crystal  symmetry  functional  remark  mixing energy relative to PbZr3O7 and PbHf3O7 in the P21/m structure [meV atom⁻¹]
Pb2HfZr5O14  Pm  HSE06  doubtful: it includes the strain energy of another functional's geometry  0.771